Task: estimate the r²SCAN+rVV10 result for the etch step *IrF3 + *F → IrF4(g) (the Ir is an adatom, and takes F from the terrace) on Ir(111) with 3.9×10¹⁴ cm⁻² F adsorbed on the terrace (1.02 nm² surface cell) (remark: a structure isn't fully relaxed).
Answer: Ir-F separation at the saddle point (bond formed in the reaction) 2.15 Å and ν_imag of the transition state (lower bound) 73 cm⁻¹